Simulation summary

Sb-doped GaN (P63mc, 6.25% of N sites substituted, 2.7×10²¹ cm⁻³), periodic array of neutral dopants, at the undoped r2SCAN lattice, no spin-orbit coupling / TASK on r²SCAN geometries (remark: not checked against measurements; the valence band edge is ill-defined) / calculated centre of gravity of the lowest impurity band in the gap above the valence-band edge 0.12 eV / calculated lower edge of the lowest in-gap impurity band relative to the VBM -0.59 eV / calculated top of the lowest impurity band in the gap above the valence band edge 0.58 eV / fractional occupation of the lowest impurity band within the gap 100 % / share on Sb of the lowest impurity band in the gap 34 % / percentage of the lowest in-gap impurity band on the neighbors of Sb 22 %